Calculated properties

| Crystal | Symmetry | Functional | Smallest vertical gap relative to the band gap E_g, both from DD-r2SCANH [eV] |
|---|---|---|---|
| ZrHf2O6 | P42/nmc | DD-r2SCANH with spin-orbit coupling | 0.00 |
| IrNaCs2F6 | P-3m1 | DD-r2SCANH with spin-orbit coupling | 0.00 |